Calculated properties

Task: estimate the r2SCAN+rVV10 result for NaAuSiH<sub>6</sub> (P1, triclinic).
Answer: hole effective mass at 5 degrees from the crystallographic c direction 0.51 m_e, hole effective mass at 4 degrees from the crystallographic a direction 2.8 m_e and hole mass 3° off the (010) normal 24 m_e

Q: What does r2SCAN give for Eu2Ta2O7 (Cmcm)?
A: The average interband contribution to Im(ε) in the 800–2500 nm range is 4.6.

Q: What does r2SCAN give for Na<sub>2</sub>LiMgH<sub>5</sub> (Cmc2<sub>1</sub>, orthorhombic)?
A: The modulus of the magnesium nuclear quadrupole coupling e²Qq/h is 3.28 MHz and the Mg NQR frequency ν<sub>NQR</sub> (highest line) is 0.984 MHz.

Q: What does r2SCAN give for Y<sub>4</sub>In<sub>2</sub>CN (P-3m1, trigonal)?
A: The unscreened Drude plasma frequency ħω_p is 3.65 eV, the smallest eigenvalue of the unscreened plasma frequency tensor is 0.65 eV, the lowest plasmon energy is 12.53 eV, the fraction of incident sunlight absorbed by an opaque specimen is 49 %, the visible light transmission (VLT) through a 10 nm film is 38 % and the spectral extent of optical hyperbolicity is 0.02 eV.

Q: What does r2SCAN shifted to the HSE06 gap with spin–orbit coupling give for Na2Tl3I3Br2 (I4/mmm)?
A: The computed absorption onset relative to the band gap is 0.04 eV, the lowest photon energy with direct absorption coefficient α<sub>dir</sub> ≥ 10 μm⁻¹ is 3.23 eV, the absorption coefficient at 589 nm from direct transitions is 0.00 per μm and the ideal solar cell efficiency for a 0.5 μm thick absorber with direct absorption only is 10.7 %.

Q: What does r2SCAN give for La6Rh3Pd (P21/m)?
A: The EFG tensor eigenvalue V<sub>zz</sub> for Pd is -5.08 ×10²¹ V/m², the EFG asymmetry (Pd) is 0.17, the modulus of the palladium nuclear quadrupole coupling e²Qq/h is 81.1 MHz and the Pd NQR frequency ν<sub>NQR</sub> (highest line) is 24.2 MHz.

Task: estimate the r2SCAN result for RbUBS<sub>4</sub> (P2<sub>1</sub>/m, monoclinic).
Answer: hole effective mass along the b axis 3.8 m_e and effective mass of holes in a direction inclined at 11° to [10−1] 38 m_e

Q: What does r2SCAN give for Rh<sub>3</sub>Bi (Pm-3m, cubic)?
A: The ⟨q<sub>Bader</sub>⟩(Rh) is -0.24 e and the ⟨q<sub>Bader</sub>⟩(Bi) is 0.73 e.

Task: estimate the r2SCAN result for TaIr<sub>5</sub>Al<sub>4</sub> (P4/mmm, tetragonal).
Answer: plasma frequency 5.29 eV, Fermi velocity v<sub>F</sub> (rms) 9.20 ×10⁵ m/s, bulk resistivity × electron mean free path 16.9 ×10⁻¹⁶ Ω m², min. plasma freq. 5.03 eV, max. plasma freq. 5.41 eV and resistivity–mean free path product along the best axis 15.5 ×10⁻¹⁶ Ω m²

Q: What does r2SCAN+U give for rutile CrO2 (P42/mnm)?
A: The EFG tensor eigenvalue V<sub>zz</sub> for Cr is -5.43 ×10²¹ V/m², the EFG asymmetry (Cr) is 0.07, the modulus of the chromium nuclear quadrupole coupling e²Qq/h is 19.7 MHz, the Cr NQR frequency ν<sub>NQR</sub> (highest line) is 9.85 MHz, the EFG tensor eigenvalue V<sub>zz</sub> for O is 2.16 ×10²¹ V/m² and the EFG asymmetry (O) is 0.26.

Q: What does r2SCAN give for SrNiIn<sub>4</sub> (Cmcm, orthorhombic)?
A: The optical absorption per unit volume of a small spherical particle in water between 400 and 700 nm is 16 μm²/μm³ and the optical absorption per unit volume of a small spherical particle in water between 700 and 1350 nm is 3.7 μm²/μm³.

Q: What does r2SCAN give for Bi2ScIrO8 (Cmmm)?
A: The resistivity × MFP, worst axis is 82.4 ×10⁻¹⁶ Ω m² and the spin polarization of the current is 21 %.

Task: estimate the r2SCAN+rVV10 result for C3H10N2O2 (Pna21).
Answer: c-axis hole effective mass 4.0 m_e and hole effective mass along the b axis 5.0 m_e

Q: What does r2SCAN give for Ti<sub>2</sub>V<sub>3</sub>Al<sub>3</sub> (Pmmm, orthorhombic)?
A: The smallest vanadium–vanadium separation d<sub>min</sub> is 2.70 Å, the smallest aluminum–aluminum separation d<sub>min</sub> is 2.71 Å, the distance between the nearest titanium and vanadium atoms is 2.71 Å and the distance between the nearest vanadium and aluminum atoms is 2.71 Å.

Q: What does r2SCAN give for Ti4Co7Ge6 (Im-3m)?
A: The modulus of the germanium nuclear quadrupole coupling e²Qq/h is 15.1 MHz and the Ge NQR frequency ν<sub>NQR</sub> (highest line) is 2.52 MHz.

Q: What does r2SCAN+rVV10 give for Rb<sub>2</sub>NpTaS<sub>6</sub> (R-3m, rhombohedral)?
A: The distance between the nearest tantalum and sulfur atoms is 2.42 Å, the distance between the nearest neptunium and sulfur atoms is 2.57 Å and the distance between the nearest rubidium and sulfur atoms is 3.57 Å.